Al6AsSb5 (C2) / PBEsol / calculated widest gap near the Fermi level: 1.024 eV / calculated gap between filled and empty levels: 1.024 eV